Simulation summary

Calculations on tetragonal InLiO in P4/mmm, No. 123 (-2.25% (001) biaxial strain, out-of-plane dimension fixed) with GGA-PBEsol yield a lowest optical phonon at the zone centre (negative if imaginary) of 85.85 cm⁻¹.
With PBE+U, we obtain for rhombohedral Cs2FeNiF6 in R3m, No. 160 a largest spin moment on one atom of 3.780 μB.
Calculations on rhombohedral Cd6HgTe7 in R3m, No. 160 (under uniaxial strain of +3% in the [0001] direction) with GGA-PBE yield a volume of 37 Å³ per atom.
Calculations on TiSO5 in Pnma (+1.6% biaxial strain in the (100) plane, other dimensions held) with PET-OMAD-S (machine-learned potential) yield an energy relative to the unstrained cell of 4.517 meV/atom and a mean in-plane stress, positive in tension of 3.191 GPa.